Task: estimate the HSE result for MnLiN2 in P63/mmc, No. 194.
Answer: computed band gap 1.0 eV